[r²SCAN] VCrRu2 [P4/mmm]: density of states within about 0.4 eV of the Fermi level = 0.945 states/eV per atom, spin polarisation near the Fermi level = 68.08 %, largest spin moment on one atom = 2.852 μB, energy of mixing from VRu and CrRu in the Pm-3m structure = -66.87 meV/atom
[WC] V5Pd [C2/m]: density of states within about 0.2 eV of the Fermi level = 0.944 states/eV per atom
[r²SCAN] LaVO4 [P4/nbm], (100) surface, 8.6 Å film: electron affinity = 3.98 eV
[vdW-DF3-opt1] SrAl2Ge2O8 [P-3], (10-11) surface, 11.9 Å film: electron affinity = 4.11 eV
[r²SCAN] caesium auride oxide [P63/mmc], (10-10) facet, film thickness 13.4 Å: surface energy = 0.10 J/m²
[mBEEF] ScAlGe [Cmcm], (100) facet, film thickness 7.9 Å: work function = 3.93 eV
[r²SCAN] thallium gallium selenide [I4/mcm], (100) facet, film thickness 4.0 Å: calculated band gap = 1.15 eV; vs observed: bulk TlGaSe2 (monoclinic, C2/c): band gap = 1.95 eV (indirect)
[GGA-PBEsol] MgZr4Zn [P4/mmm]: density of states within about 0.2 eV of the Fermi level = 1.032 states/eV per atom, shear modulus (Hill average) = 22.53 GPa, Young's modulus (Hill average) = 61.43 GPa, elastic constant C11 = 106.5 GPa, elastic constant C12 = 42.50 GPa, elastic constant C13 = 72.95 GPa